Relaxed structures from a DFT study of Ta on Ge's site in Ge4Se3S (P-1)

They can include metastable forms and reference structures, such as a clean host or a free molecule. Learned potentials proposed many of the starting structures, and made any amorphous part.

A periodic cell (Ge31S8Se24Ta, charge -3), relaxed in r2SCAN+rVV10:
64
Lattice="-11.7588 0.0165 -0.0215 3.5389 -2.9523 -10.8487 -3.7098 -11.5476 0.0072" pbc="T T T"
Ge -5.802 -13.526 -9.466
Ge -6.946 -7.744 -9.514
Ge -11.708 -13.442 -9.361
Ge -9.379 -10.636 -9.372
Ge -3.415 -10.588 -9.404
Ge -1.03 -7.642 -9.399
Ge -4.472 -4.857 -9.44
Ge 1.364 -4.67 -9.379
Se -8.363 -13.864 -9.271
Se -5.957 -10.95 -9.277
Se -9.454 -8.075 -9.198
Se -3.57 -8.014 -9.241
Se -7.013 -5.201 -9.24
Se -1.154 -5.077 -9.226
Se -2.414 -13.721 -8.921
Se -0.091 -11.008 -8.889
S -8.781 -10.998 -7.059
S -4.07 -5.173 -7.072
S -9.934 -5.142 -7.075
S -3.16 -10.781 -7.021
Se -6.495 -8.092 -7.024
Se -0.689 -7.946 -6.953
Se -1.796 -2.234 -6.993
Ge -6.392 -10.646 -6.785
Ge -3.978 -7.595 -6.751
Se -7.426 -2.394 -6.833
Ge -9.999 -7.551 -6.713
Ge -7.514 -4.948 -6.738
Ge -1.66 -4.727 -6.718
Ge -4.822 -1.872 -6.745
Ge -2.597 -13.035 -6.387
Ge -12.591 -10.956 -6.349
Ta -8.654 -1.404 -4.808
Ge 0.451 -3.952 -4.277
Ge -10.242 -9.722 -4.249
Ge -7.929 -6.887 -4.236
Ge -6.951 -12.613 -4.122
Ge -4.504 -9.625 -4.072
Ge -2.133 -6.827 -4.099
Ge -5.488 -3.869 -4.095
S -8.916 -3.745 -4.016
Se -10.043 -12.22 -3.946
Se -11.368 -6.493 -3.857
Se -4.464 -12.161 -3.83
S -7.846 -9.287 -3.808
S -2.122 -9.204 -3.784
Se -5.434 -6.427 -3.822
S -3.109 -3.491 -3.741
Se -9.381 -0.727 -2.31
Se -11.84 -3.537 -1.756
Se -10.798 -9.366 -1.735
Se -8.434 -6.4 -1.685
Ge -13.301 -9.836 -1.562
Se -4.947 -9.286 -1.563
Se -2.547 -6.362 -1.581
Ge -8.592 -3.86 -1.573
Se -6.051 -3.505 -1.635
Se -3.635 -0.595 -1.605
Ge -0.03 -1.024 -1.456
Ge -7.479 -9.603 -1.43
Ge -10.915 -6.833 -1.367
Ge -2.602 -3.812 -1.383
Ge -6.157 -0.947 -1.364
Ge -5.057 -6.752 -1.311

A periodic cell (Ge31S8Se24Ta, charge -3, atomic moments summing to 1.2 μB), relaxed in r2SCAN+rVV10 with forces of up to 0.12 eV/Å left:
64
Lattice="-11.7588 0.0165 -0.0215 3.5389 -2.9523 -10.8487 -3.7098 -11.5476 0.0072" pbc="T T T"
Ge -5.816 -13.498 -9.456
Ge -6.962 -7.711 -9.522
Ge -11.734 -13.426 -9.435
Ge -9.391 -10.644 -9.372
Ge -3.422 -10.554 -9.422
Ge -1.044 -7.625 -9.43
Ge -4.503 -4.835 -9.45
Ge 1.357 -4.693 -9.423
Se -8.37 -13.847 -9.291
Se -5.954 -10.928 -9.263
Se -7.038 -5.177 -9.265
Se -9.463 -8.077 -9.208
Se -3.573 -8.002 -9.243
Se -1.166 -5.052 -9.227
Se -2.419 -13.751 -8.972
Se -0.105 -10.998 -8.924
S -4.087 -5.158 -7.067
S -9.94 -5.147 -7.087
S -8.778 -11.011 -7.046
S -3.186 -10.775 -7.008
Se -6.512 -8.038 -7.024
Se -0.701 -7.96 -6.977
Se -1.844 -2.196 -6.972
Se -7.401 -2.384 -6.892
Ge -6.412 -10.596 -6.763
Ge -10.007 -7.554 -6.719
Ge -3.986 -7.582 -6.738
Ge -7.536 -4.917 -6.74
Ge -1.692 -4.697 -6.711
Ge -4.775 -1.895 -6.729
Ge -2.637 -13.056 -6.377
Ge -0.929 -10.923 -6.349
Ta -8.643 -1.404 -4.846
Ge 0.451 -3.948 -4.253
Ge -10.21 -9.749 -4.223
Ge -7.919 -6.917 -4.169
Ge -6.939 -12.623 -4.083
Ge -4.493 -9.63 -4.087
Ge -2.121 -6.842 -4.114
Ge -5.469 -3.88 -4.143
S -8.939 -3.715 -3.992
Se -10.025 -12.247 -3.899
Se -11.356 -6.502 -3.867
Se -4.449 -12.168 -3.837
S -7.823 -9.311 -3.768
S -2.103 -9.222 -3.807
Se -5.42 -6.441 -3.813
S -3.101 -3.507 -3.747
Se -9.37 -0.729 -2.291
Se -10.792 -9.373 -1.725
Se -8.418 -6.423 -1.66
Se -11.84 -3.544 -1.737
Se -6.028 -3.526 -1.66
Ge -13.299 -9.843 -1.557
Se -4.915 -9.299 -1.565
Se -2.521 -6.38 -1.586
Ge -8.556 -3.859 -1.555
Se -3.602 -0.62 -1.573
Ge -0.031 -1.021 -1.46
Ge -7.436 -9.629 -1.374
Ge -10.914 -6.848 -1.376
Ge -2.599 -3.836 -1.374
Ge -5.021 -6.763 -1.291
Ge -6.138 -0.993 -1.336

A periodic cell (Ge31S8Se24Ta, charge -2, atomic moments summing to 0.6 μB), relaxed in r2SCAN+rVV10 with forces of up to 0.11 eV/Å left:
64
Lattice="-11.7588 0.0165 -0.0215 3.5389 -2.9523 -10.8487 -3.7098 -11.5476 0.0072" pbc="T T T"
Ge -6.96 -7.706 -9.524
Ge -5.803 -13.491 -9.449
Ge -11.724 -13.433 -9.423
Ge -9.385 -10.629 -9.387
Ge -3.439 -10.554 -9.448
Ge -1.039 -7.644 -9.411
Ge -4.491 -4.837 -9.427
Ge 1.36 -4.698 -9.384
Se -8.353 -13.845 -9.267
Se -5.965 -10.925 -9.258
Se -9.459 -8.073 -9.217
Se -3.575 -8.002 -9.242
Se -7.029 -5.169 -9.244
Se -1.159 -5.081 -9.217
Se -2.413 -13.741 -8.948
Se -0.102 -11 -8.93
S -8.797 -10.988 -7.059
S -9.938 -5.164 -7.076
S -4.083 -5.15 -7.061
S -3.169 -10.795 -7.038
Se -6.518 -8.036 -7.029
Se -0.686 -7.987 -6.958
Se -1.772 -2.21 -6.979
Se -7.409 -2.372 -6.889
Ge -6.43 -10.587 -6.762
Ge -9.986 -7.579 -6.722
Ge -3.995 -7.567 -6.746
Ge -7.527 -4.912 -6.729
Ge -1.672 -4.706 -6.71
Ge -4.828 -1.866 -6.743
Ge -2.606 -13.038 -6.421
Ge -0.9 -10.908 -6.382
Ta -8.666 -1.394 -4.846
Ge 0.422 -3.983 -4.267
Ge -10.216 -9.723 -4.217
Ge -7.92 -6.914 -4.177
Ge -6.93 -12.633 -4.092
Ge -4.487 -9.65 -4.089
Ge -2.11 -6.861 -4.122
Ge -5.474 -3.899 -4.113
S -8.945 -3.717 -4.028
Se -10.048 -12.231 -3.931
Se -11.347 -6.512 -3.864
Se -4.447 -12.184 -3.839
S -7.829 -9.304 -3.787
S -2.093 -9.242 -3.811
Se -5.418 -6.45 -3.812
S -3.101 -3.513 -3.749
Se -9.381 -0.735 -2.297
Se -11.841 -3.557 -1.751
Se -10.78 -9.372 -1.722
Se -8.419 -6.409 -1.677
Se -6.037 -3.522 -1.654
Ge -13.288 -9.841 -1.572
Se -4.918 -9.315 -1.578
Se -2.517 -6.396 -1.6
Ge -8.573 -3.852 -1.597
Se -3.625 -0.626 -1.595
Ge -0.036 -1.039 -1.462
Ge -7.448 -9.633 -1.408
Ge -10.911 -6.843 -1.375
Ge -2.598 -3.85 -1.387
Ge -6.153 -0.979 -1.369
Ge -5.016 -6.784 -1.302

A periodic cell (Ge31S8Se24Ta, charge -2, atomic moments summing to 1.8 μB), relaxed in r2SCAN+rVV10 with forces of up to 0.10 eV/Å left:
64
Lattice="-11.7588 0.0165 -0.0215 3.5389 -2.9523 -10.8487 -3.7098 -11.5476 0.0072" pbc="T T T"
Ge -5.843 -13.478 -9.468
Ge -6.963 -7.698 -9.523
Ge -11.745 -13.431 -9.45
Ge -3.457 -10.528 -9.411
Ge -1.047 -7.631 -9.422
Ge -4.512 -4.818 -9.444
Ge 1.357 -4.726 -9.386
Se -8.393 -13.826 -9.292
Ge -9.375 -10.625 -9.347
Se -7.042 -5.164 -9.252
Se -5.977 -10.915 -9.248
Se -9.465 -8.068 -9.196
Se -3.579 -7.988 -9.228
Se -1.161 -5.066 -9.201
Se -2.439 -13.763 -8.987
Se -0.116 -10.983 -8.926
S -9.943 -5.151 -7.055
S -4.099 -5.147 -7.064
S -8.797 -10.991 -7.028
S -3.187 -10.77 -7.001
Se -6.52 -8.019 -7.023
Se -0.69 -7.987 -6.962
Se -1.877 -2.182 -6.976
Se -7.441 -2.367 -6.932
Ge -6.426 -10.569 -6.746
Ge -9.988 -7.564 -6.699
Ge -3.999 -7.569 -6.724
Ge -7.541 -4.907 -6.725
Ge -1.717 -4.686 -6.703
Ge -4.797 -1.876 -6.736
Ge -2.721 -13.104 -6.461
Ge -0.885 -10.856 -6.454
Ta -8.686 -1.37 -4.843
Ge 0.487 -3.961 -4.26
Ge -10.204 -9.756 -4.219
Ge -7.917 -6.914 -4.156
Ge -6.903 -12.638 -4.092
Ge -4.483 -9.638 -4.071
Ge -2.1 -6.861 -4.133
Ge -5.453 -3.898 -4.142
S -8.912 -3.688 -3.964
Se -10.035 -12.258 -3.914
Se -11.336 -6.513 -3.868
Se -4.407 -12.183 -3.844
S -7.823 -9.312 -3.774
S -2.092 -9.245 -3.817
Se -5.411 -6.451 -3.814
S -3.085 -3.521 -3.755
Se -9.376 -0.713 -2.27
Se -10.788 -9.38 -1.718
Se -11.822 -3.557 -1.744
Se -6.01 -3.544 -1.66
Ge -13.289 -9.831 -1.555
Se -8.407 -6.431 -1.649
Se -2.512 -6.404 -1.599
Se -3.582 -0.63 -1.591
Se -4.917 -9.301 -1.546
Ge -8.539 -3.869 -1.531
Ge -0.021 -1.044 -1.45
Ge -7.442 -9.644 -1.385
Ge -10.905 -6.855 -1.377
Ge -2.583 -3.863 -1.385
Ge -6.122 -1.014 -1.374
Ge -5.014 -6.761 -1.3

A periodic cell (Ge31S8Se24Ta, atomic moments summing to 0.6 μB), relaxed in r2SCAN+rVV10:
64
Lattice="-11.7588 0.0165 -0.0215 3.5389 -2.9523 -10.8487 -3.7098 -11.5476 0.0072" pbc="T T T"
Ge -11.784 -13.405 -9.475
Ge -5.835 -13.447 -9.455
Ge -6.97 -7.661 -9.529
Ge -9.357 -10.604 -9.383
Ge -3.476 -10.529 -9.442
Ge -1.058 -7.665 -9.418
Ge -4.511 -4.805 -9.419
Ge 1.346 -4.731 -9.362
Se -8.372 -13.813 -9.259
Se -5.988 -10.892 -9.238
Se -9.463 -8.06 -9.211
Se -3.584 -7.996 -9.213
Se -7.049 -5.12 -9.236
Se -1.164 -5.111 -9.165
Se -0.117 -10.953 -8.966
Se -2.459 -13.755 -8.941
S -9.95 -5.19 -7.051
S -8.812 -10.959 -7.045
S -3.145 -10.801 -7.012
Se -6.544 -7.967 -7.024
S -4.102 -5.12 -7.048
Se -1.793 -2.16 -6.957
Se -0.675 -8.045 -6.928
Se -7.46 -2.292 -6.948
Ge -6.449 -10.523 -6.742
Ge -9.936 -7.61 -6.703
Ge -4.023 -7.531 -6.715
Ge -7.558 -4.869 -6.734
Ge -1.713 -4.681 -6.68
Ge -4.845 -1.833 -6.737
Ge -2.73 -13.084 -6.462
Ge -0.834 -10.725 -6.518
Ta -8.707 -1.422 -4.81
Ge -10.187 -9.704 -4.193
Ge 0.382 -4.017 -4.25
Ge -4.469 -9.669 -4.073
Ge -7.907 -6.925 -4.143
Ge -2.092 -6.895 -4.133
Ge -5.435 -3.944 -4.138
Ge -3.177 -1.123 -4.106
S -8.98 -3.659 -3.992
Se -10.094 -12.224 -3.942
Se -11.325 -6.522 -3.854
Se -4.399 -12.211 -3.85
S -7.818 -9.317 -3.78
S -2.065 -9.289 -3.828
Se -5.398 -6.483 -3.811
S -3.07 -3.549 -3.76
Se -9.374 -0.725 -2.269
Se -10.774 -9.368 -1.705
Se -8.396 -6.424 -1.653
Se -11.822 -3.573 -1.738
Se -5.994 -3.553 -1.662
Ge -13.269 -9.823 -1.564
Se -4.909 -9.329 -1.556
Se -2.5 -6.444 -1.607
Se -3.595 -0.66 -1.609
Ge -8.503 -3.88 -1.542
Ge -0.033 -1.063 -1.455
Ge -7.437 -9.671 -1.398
Ge -10.9 -6.838 -1.358
Ge -2.578 -3.899 -1.392
Ge -6.125 -1.022 -1.393
Ge -5 -6.791 -1.302

A periodic cell (Ge31S8Se24Ta, atomic moments summing to 1.9 μB), relaxed in r2SCAN+rVV10 with forces of up to 0.12 eV/Å left:
64
Lattice="-11.7588 0.0165 -0.0215 3.5389 -2.9523 -10.8487 -3.7098 -11.5476 0.0072" pbc="T T T"
Ge -11.732 -13.46 -9.466
Ge -5.827 -13.459 -9.475
Ge -3.508 -10.526 -9.517
Ge -6.962 -7.668 -9.529
Ge -9.343 -10.616 -9.395
Ge -1.068 -7.74 -9.432
Ge -4.468 -4.815 -9.389
Ge 1.403 -4.848 -9.361
Se -8.334 -13.825 -9.176
Se -6.005 -10.925 -9.231
Se -9.47 -8.07 -9.212
Se -3.598 -8.005 -9.214
Se -7.002 -5.139 -9.197
Se -1.109 -5.205 -9.147
Se -2.436 -13.844 -9.035
Se -0.103 -10.996 -8.996
S -3.144 -10.862 -7.113
S -8.855 -10.927 -7.043
Se -6.526 -7.999 -7.024
S -9.937 -5.225 -7.03
S -4.042 -5.147 -7.024
Se -1.659 -2.238 -6.956
Se -0.659 -8.122 -6.912
Se -7.512 -2.321 -6.944
Ge -8.682 -13.332 -6.652
Ge -6.471 -10.54 -6.721
Ge -9.886 -7.656 -6.693
Ge -4.006 -7.568 -6.698
Ge -7.546 -4.899 -6.673
Ge -1.639 -4.788 -6.661
Ge -2.875 -13.188 -6.623
Ge -0.829 -10.684 -6.575
Ta -8.78 -1.325 -4.869
Ge -10.206 -9.694 -4.158
Ge -7.916 -6.914 -4.153
Ge 0.415 -4.009 -4.174
Ge -6.88 -12.655 -4.107
Ge -4.451 -9.669 -4.055
Ge -2.1 -6.862 -4.091
Ge -5.44 -3.931 -4.113
Se -10.108 -12.24 -3.984
S -8.944 -3.652 -3.986
Se -4.395 -12.221 -3.837
S -7.829 -9.314 -3.79
S -2.063 -9.251 -3.786
Se -11.327 -6.519 -3.839
Se -5.408 -6.484 -3.821
S -3.066 -3.531 -3.763
Se -9.391 -0.714 -2.282
Se -10.777 -9.372 -1.681
Se -8.391 -6.402 -1.664
Se -11.824 -3.563 -1.698
Se -6.017 -3.535 -1.654
Se -4.925 -9.325 -1.563
Se -2.503 -6.427 -1.582
Ge -8.552 -3.843 -1.556
Se -3.606 -0.652 -1.617
Ge -13.283 -9.831 -1.533
Ge -7.453 -9.668 -1.413
Ge -2.596 -3.878 -1.401
Ge -6.142 -1.001 -1.434
Ge -0.027 -1.049 -1.432
Ge -10.882 -6.833 -1.35
Ge -5.011 -6.786 -1.318

A periodic cell (Ge31S8Se24Ta, charge +2, atomic moments summing to 0.7 μB), relaxed in r2SCAN+rVV10 with forces of up to 0.21 eV/Å left:
64
Lattice="-11.7588 0.0165 -0.0215 3.5389 -2.9523 -10.8487 -3.7098 -11.5476 0.0072" pbc="T T T"
Ge -3.577 -10.489 -9.593
Ge -5.943 -13.377 -9.475
Ge -1.099 -7.713 -9.499
Ge -6.981 -7.592 -9.515
Ge -11.731 -13.412 -9.389
Ge -9.344 -10.567 -9.381
Ge 1.382 -4.852 -9.385
Se -3.627 -7.972 -9.258
Ge -4.491 -4.713 -9.343
Se -6.069 -10.862 -9.196
Se -9.483 -8.015 -9.222
Se -1.133 -5.177 -9.207
Se -7.028 -5.045 -9.168
Se -2.446 -13.829 -9.116
Se -0.122 -10.932 -9.067
Se -8.383 -13.755 -8.967
S -3.148 -10.847 -7.177
S -8.928 -10.8 -6.992
Se -0.691 -8.053 -6.953
Se -6.553 -7.913 -7.004
S -9.973 -5.181 -7.046
S -4.016 -5.142 -7.001
Se -1.609 -2.224 -6.935
Ge -2.899 -13.165 -6.758
Se -7.678 -2.183 -6.797
Ge -0.837 -10.55 -6.681
Ge -6.532 -10.442 -6.677
Ge -9.897 -7.618 -6.712
Ge -4.009 -7.564 -6.722
Ge -7.617 -4.809 -6.67
Ge -1.599 -4.817 -6.705
Ge -8.863 -13.145 -6.404
Ta -9.133 -1.232 -4.595
Ge -2.896 -1.327 -4.399
Ge -5.36 -4.054 -4.257
Ge -7.92 -6.93 -4.176
Ge -4.288 -9.754 -4.113
Ge -10.277 -9.624 -4.135
Ge -2.066 -6.909 -4.094
Ge 0.241 -4.036 -4.107
Se -10.307 -12.207 -3.993
Se -3.898 -12.324 -3.905
Se -5.394 -6.573 -3.862
S -9.131 -3.501 -3.92
S -7.883 -9.325 -3.839
S -1.951 -9.314 -3.766
Se -11.323 -6.513 -3.813
S -2.978 -3.676 -3.835
Se -9.272 -0.705 -1.964
Se -3.481 -0.732 -1.865
Se -5.958 -3.589 -1.773
Se -8.373 -6.407 -1.671
Se -4.879 -9.42 -1.638
Se -10.747 -9.334 -1.62
Se -2.496 -6.489 -1.588
Se -11.839 -3.595 -1.618
Ge -7.396 -9.78 -1.493
Ge -8.453 -3.884 -1.492
Ge -5.983 -1.083 -1.477
Ge -13.231 -9.747 -1.436
Ge -4.998 -6.873 -1.352
Ge -2.618 -3.922 -1.403
Ge -10.87 -6.795 -1.31
Ge 0.009 -1.092 -1.347

A periodic cell (Ge31S8Se24Ta, charge +3), relaxed in r2SCAN+rVV10 with forces of up to 0.23 eV/Å left:
64
Lattice="-11.7588 0.0165 -0.0215 3.5389 -2.9523 -10.8487 -3.7098 -11.5476 0.0072" pbc="T T T"
Ge -3.605 -10.549 -9.646
Ge -5.977 -13.379 -9.495
Ge -1.066 -7.68 -9.531
Ge -7.004 -7.567 -9.476
Ge -11.74 -13.382 -9.44
Ge -9.351 -10.554 -9.395
Ge 1.343 -4.832 -9.418
Se -3.605 -8.011 -9.255
Ge -4.545 -4.696 -9.31
Se -6.094 -10.865 -9.202
Se -9.484 -8.003 -9.215
Se -1.174 -5.149 -9.21
Se -7.073 -5.03 -9.164
Se -2.461 -13.807 -9.15
Se -0.134 -10.901 -9.097
Se -8.413 -13.749 -8.962
S -3.162 -10.815 -7.222
S -10.028 -5.149 -7.079
S -8.939 -10.791 -6.994
Se -0.724 -8.023 -6.984
Se -6.599 -7.897 -6.982
S -4.068 -5.098 -6.969
Se -1.61 -2.217 -6.949
Ge -2.919 -13.12 -6.821
Se -7.71 -2.154 -6.835
Ge -0.841 -10.516 -6.714
Ge -6.541 -10.441 -6.68
Ge -9.939 -7.571 -6.706
Ge -7.68 -4.762 -6.673
Ge -1.627 -4.809 -6.708
Ge -4.109 -7.47 -6.568
Ge -8.906 -13.118 -6.402
Ta -9.199 -1.322 -4.573
Ge -2.939 -1.343 -4.446
Ge -5.426 -4.049 -4.193
Ge -4.296 -9.744 -4.094
Ge -10.317 -9.608 -4.127
Ge -7.965 -6.903 -4.149
Ge -2.097 -6.903 -4.056
Ge 0.051 -4.017 -4.072
Se -10.398 -12.237 -4.01
S -9.218 -3.483 -4.049
Se -3.868 -12.322 -3.935
Se -5.42 -6.582 -3.885
S -7.926 -9.307 -3.839
S -1.968 -9.301 -3.751
Se -11.354 -6.48 -3.807
S -3.013 -3.685 -3.84
Se -9.291 -0.747 -1.949
Se -3.522 -0.732 -1.92
Se -5.902 -3.617 -1.682
Se -4.902 -9.426 -1.637
Se -10.782 -9.348 -1.62
Se -8.381 -6.492 -1.601
Se -2.518 -6.468 -1.57
Se -11.825 -3.591 -1.599
Ge -7.431 -9.783 -1.492
Ge -6.014 -1.104 -1.468
Ge -13.262 -9.789 -1.439
Ge -5.012 -6.877 -1.367
Ge -2.641 -3.895 -1.388
Ge -0.007 -1.088 -1.364
Ge -10.891 -6.812 -1.289
Ge -8.222 -4.138 -0.69

A periodic cell (Ge31S8Se24Ta, charge +3), relaxed in r2SCAN+rVV10 with forces of up to 0.13 eV/Å left:
64
Lattice="-11.7588 0.0165 -0.0215 3.5389 -2.9523 -10.8487 -3.7098 -11.5476 0.0072" pbc="T T T"
Ge -5.859 -13.451 -9.462
Ge -11.695 -13.424 -9.46
Ge -3.421 -10.603 -9.458
Ge -6.934 -7.668 -9.49
Ge -1.069 -7.686 -9.497
Ge -9.308 -10.558 -9.423
Ge 1.367 -4.798 -9.416
Se -3.565 -8.051 -9.26
Ge -4.492 -4.82 -9.323
Se -2.468 -13.815 -9.232
Se -5.938 -10.934 -9.185
Se -0.067 -10.902 -9.224
Se -9.443 -8.036 -9.213
Se -1.154 -5.16 -9.185
Se -8.327 -13.813 -9.052
Se -7.021 -5.148 -9.123
S -2.957 -10.953 -7.081
S -9.959 -5.114 -7.088
S -8.857 -10.887 -7.045
Se -6.502 -8.026 -6.991
Se -0.621 -8.03 -6.96
S -4.056 -5.192 -6.982
Se -7.622 -2.187 -6.957
Se -1.666 -2.281 -6.935
Ge -2.824 -13.374 -6.77
Ge -12.316 -10.572 -6.775
Ge -3.98 -7.653 -6.762
Ge -6.454 -10.547 -6.713
Ge -9.847 -7.534 -6.718
Ge -1.702 -4.806 -6.73
Ge -7.585 -4.734 -6.667
Ge -8.851 -13.254 -6.644
Ge -1.729 -6.714 -4.612
Ge -3.116 -1.419 -4.468
Ge -5.437 -4.084 -4.253
Ge -4.19 -9.841 -4.166
Ge -7.881 -6.896 -4.19
Ge -10.298 -9.48 -4.05
Ge 0.309 -3.799 -4.051
Se -5.373 -6.581 -3.859
Se -11.135 -6.31 -3.893
Se -4.016 -12.381 -3.764
Se -10.615 -12.03 -3.799
S -1.734 -9.768 -3.787
S -7.906 -9.302 -3.806
S -3.039 -3.723 -3.849
S -9.161 -3.047 -3.776
Ta -13.139 -12.182 -3.541
Se -2.389 -6.61 -1.885
Se -3.552 -0.744 -1.875
Se -5.99 -3.53 -1.758
Se -4.81 -9.462 -1.72
Se -8.332 -6.301 -1.694
Se -11.915 -3.595 -1.55
Ge -7.35 -9.768 -1.486
Se -10.735 -9.163 -1.547
Ge -13.232 -9.361 -1.391
Ge -4.862 -6.927 -1.381
Ge -2.649 -4.103 -1.41
Ge -8.467 -3.801 -1.44
Ge -6 -1.051 -1.374
Ge -10.814 -6.623 -1.319
Ge -0.356 -1.13 -1.184
Se -9.491 -0.572 -1.173

A periodic cell (Ge31S8Se24Ta, charge +2, atomic moments summing to 0.7 μB), relaxed in r2SCAN+rVV10 with forces of up to 0.15 eV/Å left:
64
Lattice="-11.7588 0.0165 -0.0215 3.5389 -2.9523 -10.8487 -3.7098 -11.5476 0.0072" pbc="T T T"
Ge -3.603 -10.468 -9.599
Ge -5.961 -13.367 -9.464
Ge -1.122 -7.695 -9.485
Ge -7.003 -7.566 -9.513
Ge -11.768 -13.405 -9.361
Ge -9.367 -10.547 -9.376
Ge 1.36 -4.839 -9.37
Se -3.643 -7.955 -9.254
Ge -4.529 -4.702 -9.345
Se -6.089 -10.847 -9.202
Se -9.506 -7.999 -9.208
Se -1.153 -5.165 -9.183
Se -2.482 -13.819 -9.086
Se -0.15 -10.918 -9.058
Se -7.059 -5.027 -9.145
Se -8.413 -13.74 -8.982
S -3.174 -10.816 -7.176
S -8.941 -10.786 -6.992
Se -6.577 -7.907 -7.004
S -10.011 -5.166 -7.03
S -4.057 -5.117 -7.003
Se -0.712 -8.089 -6.926
Se -1.64 -2.207 -6.922
Se -7.709 -2.162 -6.78
Ge -2.943 -13.13 -6.735
Ge -0.866 -10.576 -6.678
Ge -6.539 -10.434 -6.679
Ge -9.912 -7.607 -6.696
Ge -4.039 -7.539 -6.721
Ge -1.652 -4.797 -6.682
Ge -7.657 -4.786 -6.632
Ge -8.881 -13.136 -6.428
Ta -12.86 -12.705 -4.571
Ge -2.958 -1.297 -4.318
Ge -7.922 -6.897 -4.153
Ge -5.422 -4.003 -4.207
Ge -4.302 -9.76 -4.108
Ge -10.275 -9.581 -4.11
Ge -2.028 -6.961 -4.141
Ge 0.238 -4.007 -4.104
Se -10.345 -12.151 -3.986
Se -3.965 -12.312 -3.873
S -9.148 -3.464 -3.945
S -1.935 -9.386 -3.772
S -7.885 -9.295 -3.819
Se -11.307 -6.49 -3.813
Se -5.407 -6.522 -3.846
S -3.036 -3.649 -3.811
Se -9.318 -0.701 -1.944
Se -3.512 -0.707 -1.811
Se -8.402 -6.359 -1.667
Se -6.012 -3.542 -1.734
Se -4.88 -9.4 -1.631
Se -10.756 -9.315 -1.596
Se -2.501 -6.51 -1.625
Se -11.874 -3.592 -1.611
Ge -7.398 -9.743 -1.478
Ge -8.516 -3.822 -1.516
Ge -6.037 -1.036 -1.472
Ge -13.239 -9.737 -1.413
Ge -2.641 -3.956 -1.391
Ge -4.997 -6.864 -1.346
Ge -10.89 -6.771 -1.298
Ge -0.034 -1.089 -1.31

A periodic cell (Ge31S8Se24Ta, charge +2, atomic moments summing to 0.7 μB), relaxed in r2SCAN+rVV10:
64
Lattice="-11.7588 0.0165 -0.0215 3.5389 -2.9523 -10.8487 -3.7098 -11.5476 0.0072" pbc="T T T"
Ge -3.546 -10.49 -9.584
Ge -5.903 -13.39 -9.473
Ge -1.09 -7.717 -9.48
Ge -6.983 -7.581 -9.519
Ge -11.741 -13.404 -9.372
Ge -9.335 -10.56 -9.383
Ge 1.378 -4.841 -9.379
Ge -4.511 -4.734 -9.368
Se -3.609 -7.977 -9.251
Se -6.04 -10.866 -9.224
Se -9.475 -8.018 -9.209
Se -1.135 -5.179 -9.195
Se -7.044 -5.041 -9.164
Se -2.451 -13.821 -9.091
Se -8.377 -13.764 -9.045
Se -0.113 -10.926 -9.038
S -3.148 -10.828 -7.162
S -8.883 -10.828 -7.007
Se -6.544 -7.926 -7.015
S -9.985 -5.184 -7.037
S -4.036 -5.122 -7.026
Se -0.682 -8.077 -6.922
Se -1.626 -2.213 -6.936
Se -7.664 -2.18 -6.795
Ge -2.916 -13.148 -6.73
Ge -0.837 -10.569 -6.656
Ge -6.481 -10.461 -6.706
Ge -9.887 -7.611 -6.689
Ge -4.014 -7.539 -6.726
Ge -7.626 -4.802 -6.657
Ge -1.633 -4.802 -6.704
Ge -8.815 -13.186 -6.516
Ta -12.801 -12.738 -4.566
Ge -2.972 -1.265 -4.261
Ge -7.899 -6.92 -4.153
Ge -5.429 -3.985 -4.17
Ge -4.301 -9.743 -4.103
Ge -10.229 -9.617 -4.136
Ge -2.03 -6.945 -4.14
Ge 0.26 -4.03 -4.135
Se -10.298 -12.187 -3.98
Se -3.981 -12.307 -3.888
S -9.125 -3.483 -3.943
S -1.936 -9.362 -3.782
S -7.846 -9.319 -3.812
Se -11.29 -6.507 -3.827
Se -5.388 -6.513 -3.841
S -3.04 -3.626 -3.796
Se -9.294 -0.711 -1.977
Se -3.501 -0.703 -1.774
Se -8.377 -6.382 -1.667
Se -6.004 -3.554 -1.702
Se -4.857 -9.4 -1.618
Se -10.732 -9.33 -1.627
Se -2.474 -6.497 -1.62
Se -11.85 -3.597 -1.638
Ge -7.377 -9.729 -1.459
Ge -8.511 -3.854 -1.504
Ge -13.21 -9.745 -1.438
Ge -2.611 -3.944 -1.394
Ge -6.036 -1.042 -1.447
Ge -4.971 -6.859 -1.345
Ge -10.867 -6.792 -1.317
Ge -0.018 -1.097 -1.347
